With DFT (PBEsol), we obtain for Ta5Pt [#65] (remark: without LO-TO splitting) a top optical phonon of 188 cm-1.
With PET-OMat-S+D3(BJ) (machine-learned potential), we obtain for Sc5InGaN7 [#160] (remark: without LO-TO splitting) a top optical phonon of 652 cm-1.
Calculations on CH4 [#217] (at 1.5 GPa) with vdW-DF-C09 (remark: without LO-TO splitting) yield a top optical phonon of 3048 cm-1.
Calculations on ZnHfSb [#129] with hybrid DFT (HSE06) (remark: without LO-TO splitting) yield a top optical phonon of 192 cm-1.
With DFT (r2SCAN), we obtain for YRuSi [#129] (remark: without LO-TO splitting) a top optical phonon of 349 cm-1.
Calculations on Sn3InN [#221] with MACE-MPA-0 (machine-learned potential) (remark: without LO-TO splitting) yield a top optical phonon of 69 cm-1.
Calculations on NaNbOCl4 [#5] with r2SCAN+D3(BJ) (remark: without LO-TO splitting) yield a top optical phonon of 704 cm-1.
Calculations on RbMgZnBO3Br2 [#146] with PBE0 (remark: without LO-TO splitting) yield a top optical phonon of 1277 cm-1.
Calculations on SrAgO2 [#123] with DFT (r2SCAN) (remark: without LO-TO splitting) yield a top optical phonon of 560 cm-1.
With DFT (PBEsol), we obtain for K4Na2AsBi [P-6m2] (remark: without LO-TO splitting) a top optical phonon of 166 cm-1.
Calculations on W10AgAu [#12] with DFT (r2SCAN) (remark: without LO-TO splitting) yield a top optical phonon of 219 cm-1.
With PET-OMAD-S (machine-learned potential), we obtain for B2 CoGa [Pm-3m] (+2% uniaxial strain along [001], other dimensions held) (remark: without LO-TO splitting) a top optical phonon of 230 cm-1.
Calculations on NbCoSi2 [P4/nmm] with DFT (r2SCAN) (remark: without LO-TO splitting) yield a top optical phonon of 429 cm-1.
Calculations on ordered Hg0.25Zn0.75Se [#156] with DFT (r2SCAN) (remark: without LO-TO splitting) yield a top optical phonon of 233 cm-1.
With hybrid DFT (HSE06), we obtain for YTiAl [#129] (remark: without LO-TO splitting) a top optical phonon of 291 cm-1.
With hybrid DFT (HSE06), we obtain for ZrNbC2 [#160] (remark: without LO-TO splitting) a top optical phonon of 689 cm-1.